According to r2SCAN+rVV10, the reaction Zr-O-H* + LaCp3 → Zr-O-La(C5H5)2* + CpH (next cycle's ligand exchange; following O-H* + ZrCl4 → O-ZrCl3* + HCl and then O-ZrCl3* + H2O → O-ZrCl2(OH)* + HCl and then O-ZrCl2(OH)* + H2O → O-ZrCl(OH)2* + HCl and then O-ZrCl(OH)2* + H2O → O-Zr(OH)3* + HCl; the grafted Zr is bonded to one O and one OH of the surface) on hydroxylated α-cristobalite SiO2(101) (single silanols, 4.9 OH/nm²) (periodic cell with a 1.63 nm² cross section) (remark: this method missed its lab check on barriers) has an activation barrier (from the adsorbed state) of 0.68 eV, a transition-state energy (relative to the separated reactants) of -0.85 eV, a reverse barrier (from the adsorbed products) of 0.57 eV and an overall barrier (largest rise from any state to a later one, desorption included) of 0.98 eV.
At the HSE06-D3(BJ)//r2SCAN+rVV10 level, the reaction GeH2C4H9* → GeH3* + CH2C(CH3)2(g) (β-hydride elimination; the group's β H atom goes to the Ge atom that bore the alkyl) at the two atoms of one dimer (Ge-GeH2C4H9 and Ge-H) on otherwise H-covered Si(001)-2×1, with its top layer of Ge (periodic cell with a 2.36 nm² cross section) (remark: not checked against measurements) shows an activation barrier of 3.41 eV and a reverse barrier (from the adsorbed products) of 2.34 eV.
According to rev-vdW-DF2//r2SCAN+rVV10, the reaction C2H5* + H* → C2H6(g) (recombinative desorption) at two top atoms that face each other across a trough (In-C2H5 and Sb-H) on otherwise clean (110)-oriented InSb surface (1.80 nm² slab cell) (remark: r2SCAN+rVV10 missed its lab check on barriers) has an activation barrier of 0.74 eV and a reverse barrier (from the adsorbed products) of 2.00 eV.
At the rev-vdW-DF2//r2SCAN+rVV10 level, the etch step *AlF2 + *O + HF(g) + HF(g) → *AlF2-F + *O-H + HF(g) (HF splitting its H-F bond over AlF2 and O, with a second HF as the proton's relay) on Al2O3 (amorphous, F coverage 7.2 nm⁻²) (Al site with initial bonds d(Al–F) = 1.65 and 1.72 Å, d(Al–O) = 1.79 and 1.82 Å, A_cell = 1.11 nm²) (remark: not checked against measurements; a higher saddle may lie on the way; a lower path may exist; one patch of a glass that a learned potential made; one site of one small amorphous model; the barrier may be largely the molecule's release from another site; the surface is metastable, as it has a lower form) shows an activation barrier (from the adsorbed state) of 0.99 eV, a transition-state energy (relative to the separated reactants) of -0.80 eV and a reverse barrier (from the adsorbed products) of 0.29 eV.
At the RPBE//r2SCAN+rVV10 level, the etch step *OH + *OH → *O + H2O(g) (H2O forming from OH and a neighbouring OH; once the site has reacted with 2 HF) on pristine (110) facet of rutile-phase SnO2 (periodic slab with a lateral area of 1.29 nm²) (remark: not checked against measurements; sensitive to the slab's thickness; the initial surface may have a lower form) shows an activation barrier of 2.06 eV and a reverse barrier (from the adsorbed products) of 0.78 eV.
At the r2SCAN+rVV10 level, the reaction Ge-O + CH3OH → Ge-OCH3 + H-O of one molecule with one Ge-O bond in GeO2 with an amorphous structure (avg. over 3 typical bond sites) (remark: barely checked against measurements; a learned potential made the glass; probably about 0.2 eV too low, to judge by coupled cluster on molecules; at some sites the attacked bond doesn't fully break; at some sites a higher saddle may lie on the way; at some sites it includes the molecule's move from another atom, where it may react more easily) shows an activation barrier (from the molecule's lowest state beside the bond) of 1.27 eV.
According to rev-vdW-DF2//r2SCAN+rVV10, the etch step Cl(g) → Cl (on its neighbour Si), with none of the surface's bonds parted (the first reaction of Cl• near the Si-Si back bond of (*O)(*Si)(*SiCl)SiCl; O inserted in one of its back bonds) on Si(100)-(2×1), with one Cl on each dimer atom (1.18 nm² cell) (remark: r2SCAN+rVV10 missed its lab check on barriers; another bond may react more easily; its electronic state is in doubt; semilocal DFT tends to lower or remove radicals' barriers; the etchant has already bound at the start; the path was followed in a higher electronic state; the saddle may be that of another motion) has an activation barrier (from the start of the path) of 0.05 eV.
At the r2SCAN+rVV10 level, the reaction H2S → SH* + H* (dissociative adsorption) on bare TiN(100) (1.16 nm² cell) (remark: this method missed its lab check on barriers; its electronic state is in doubt) shows an activation barrier (from the adsorbed state) of 0.16 eV, a transition-state energy (relative to the separated reactants) of -0.42 eV and a reverse barrier of 0.40 eV.
According to HSE06-D3(BJ)//r2SCAN+rVV10, the reaction Ga(CH3)3(g) + NH2* → NH(Ga(CH3)2)* + CH4(g) (exchange with a surface group; the two bonds swap partners) at a surface Ga atom on otherwise clean (10-10)-oriented GaN surface (N-H at a neighbouring site, 1.32 nm² periodic surface cell) (remark: not checked against measurements; a higher saddle may lie on the way; the saddle covers only a later part of the step) has an activation barrier (from the start of the path) of 1.57 eV and a transition-state energy (relative to the separated reactants) of -1.58 eV.
According to PBE0-D3(BJ) on r2SCAN+rVV10 geometries, the reaction Ti-O + CH3OH → Ti-OCH3 + H-O of one molecule with one Ti-O bond in amorphous TiO2 (at the bond with the lowest transition state found) (remark: barely checked against measurements; a learned potential made the glass; probably about 0.2 eV too low, to judge by coupled cluster on molecules; the search is unsure in glasses with a metal; the molecule may have easier ways to react; the attacked bond doesn't fully break) has an activation barrier (from the molecule's lowest state beside the bond) of 0.22 eV.
At the RPBE//r2SCAN+rVV10 level, the etch step COF2(g) → COF (on 1 Cu and 1 O) + F (on 2 Cu), with the surface's Cu-Cu formed, and Cu-Cu, Cu-Cu, Cu-O and Cu-O parted (COF2 breaking its C-F bond) on Cu2O (111) surface, no adsorbates (lateral cell area of 1.24 nm²) (remark: not checked against measurements; the path starts from an adduct; the reference surface relaxed to a lower form; the saddle covers only a later part of the step; the surface is metastable, as it has a lower form) shows an activation barrier (from the adsorbed state) of 0.27 eV, a transition-state energy (relative to the separated reactants) of 0.41 eV and an overall barrier (largest rise from any state to a later one) of 0.41 eV.
At the r2SCAN+rVV10 level, the reaction GeH4(g) → GeH3* + H* (dissociative adsorption; GeH3 goes to the N atom and H to the Al atom) at two bonded surface atoms (bare Al and bare N) on pristine AlN(11-20) (periodic cell with a 1.07 nm² cross section) (remark: this method missed its lab check on barriers) shows an activation barrier (from the adsorbed state) of 0.61 eV, a transition-state energy (relative to the separated reactants) of -0.02 eV and a reverse barrier of 1.19 eV.
According to HSE06-D3(BJ)//r2SCAN+rVV10, the reaction C2H5* + H* → C2H6(g) (recombinative desorption) at two top atoms that face each other across a trough (Ga-C2H5 and Sb-H) on otherwise clean GaSb(110) (1.58 nm² cell) (remark: r2SCAN+rVV10 missed its lab check on barriers) has an activation barrier of 1.05 eV and a reverse barrier (from the adsorbed products) of 2.02 eV.
At the RPBE//r2SCAN+rVV10 level, the reaction OMe* → H2C=O* + H* (ligand's decomposition on a metal; following MeOH → OMe* + H) on clean Co(0001) (0.84 nm² slab cell) shows an activation barrier of 1.07 eV and a reverse barrier of 0.35 eV.
At the HSE06-D3(BJ)//r2SCAN+rVV10 level, the etch step (*P)2(*PCl)GaCl → the surface without it + GaCl(g) (GaCl leaving; once the site has reacted with 1 Cl2) on bare GaP(110) (1.25 nm² cell) (remark: not checked against measurements; it's only for a move to another site; the saddle may be that of another motion) shows an activation barrier of 3.29 eV, a reverse barrier (from the adsorbed products) of 1.30 eV and an overall barrier (largest rise from any state to a later one, desorption included) of 3.36 eV.
According to rev-vdW-DF2 on r2SCAN+rVV10 geometries, the reaction Si-O + NH3 → Si-NH2 + H-O of one molecule with one Si-O bond in amorphous CaMgSi2O6 (at one 1.7 Å bond picked for a low transition state, with the attacked Si bonded to 5 O, and the leaving O to 2 Si at an angle of 126° to the bond) (remark: barely checked against measurements; a learned potential made the glass; other bonds change too; probably about 0.2 eV too low, to judge by coupled cluster on molecules; the search is unsure in glasses with a metal; includes the molecule's move from another atom, where it may react more easily) has an activation barrier (from the molecule's lowest state beside the bond) of 0.47 eV.